Simulation summary

[PBEsol] Ba2SrLaRuZnO8 in Amm2: highest spin moment of any atom = 1.404 μ_B, hole effective mass mh* harmonically averaged over directions = 3.292 m₀
[r2SCAN+D3(BJ)-ATM] Ca7CuPt2O12 in C2, no. 5: highest spin moment of any atom = 0.626 μ_B
[PBEsol] KUF6 in R-3: highest spin moment of any atom = 0.839 μ_B
[r²SCAN] (001) CoNi surface in Pnma, no. 62, 9.9 Å film: highest spin moment of any atom = 2.155 μ_B
[r²SCAN] Ca2FeN2 in C2/m, (001) surface, 5.6 Å film (remark: not the ground state): highest spin moment of any atom = 2.508 μ_B
[r²SCAN] europium thiosilicate in P21/m, no. 11: highest spin moment of any atom = 6.925 μ_B
[HSE06] SrHOBr in P63mc, no. 186, nitrogen dopant on an oxygen site, 1 in 8 (remark: doubtful: differences from other cells or methods may come from unequal k-meshes, smearings or other settings): highest spin moment of any atom = 0.587 μ_B
[r²SCAN] EuMoO4Cl in C2/m, no. 12: highest spin moment of any atom = 6.077 μ_B
[PBEsol+U] (100) orthorhombic perovskite NaCoF3 surface, 11.2 Å film (remark: not the ground state): highest spin moment of any atom = 2.771 μ_B
[HISS] (110) Gd2OS2 surface in P21/c, no. 14, 10.6 Å film: highest spin moment of any atom = 6.937 μ_B
[OFR2] TiMnO4 in P21/c, no. 14: highest spin moment of any atom = 2.589 μ_B
[BLYP] TaMn4Zn in F-43m, no. 216 (remark: doubtful): highest spin moment of any atom = 0.422 μ_B
[PBEsol] ErSF in P4/nmm, (100) surface, 3.7 Å film (remark: not the ground state): highest spin moment of any atom = 2.753 μ_B
[r²SCAN] aluminum oxide in Cm, no. 8, neutral missing aluminum atom, 30-atom cell (remark: doubtful): highest spin moment of any atom = 0.793 μ_B
[HSE06] (001) copper tungstate surface in P21/c, no. 14, 10.5 Å film (remark: not the ground state): highest spin moment of any atom = 0.779 μ_B
[PBEsol] strontium orthogermanate in P21/c, no. 14, bismuth dopant on a strontium site (8-fold site), 1 in 8 (remark: doubtful: differences from other cells or methods may come from unequal k-meshes, smearings or other settings): highest spin moment of any atom = 0.227 μ_B